First-principles data

## Zr6Co2Au in Immm, #71
r2SCAN results
calculated bandgap energy: 0.00 eV

## CoMn2V3(PO4)6 in P1, #1
HSE06 results
calculated bandgap energy: 1.36 eV

## Ni(O2)2F2 in Pca21
HSE06 results
calculated bandgap energy: 3.12 eV

## NiRh2Pt in I-4m2
HSE06 results
calculated bandgap energy: 0.00 eV

## LiAuNpTe3 in Cmcm
HSE06 results
calculated bandgap energy: 0.00 eV

## BaHg(SeO3)2 in R-3, #148
HSE06 results
calculated bandgap energy: 3.87 eV

## Zr5Al2Te2 in Cmce, #64
r2SCAN results
calculated bandgap energy: 0.00 eV

## TiOSCl6 in P-1, #2
HSE06 results
calculated bandgap energy: 3.63 eV

## Au2SnF8 in P-1, #2
HSE06 results
calculated bandgap energy: 3.11 eV

## SrMgBiI in R-3m
HSE06 results
calculated bandgap energy: 1.85 eV

## MnTiSe4 in P2/m, #10
HSE06 results
calculated bandgap energy: 0.00 eV

## CsLiOsH6 in Cm, #8
r2SCAN results
calculated bandgap energy: 1.12 eV

## LuOsH5 in Cmcm, #63
HSE06 results
calculated bandgap energy: 2.60 eV

## CsOsIrP2 in I-4m2, #119
r2SCAN results
calculated bandgap energy: 0.00 eV

## CuMn2S4 in Fd-3m, #227
HSE06 results
calculated bandgap energy: 0.00 eV

## RbIn2TaBr8 in P2/m
HSE06 results
calculated bandgap energy: 0.89 eV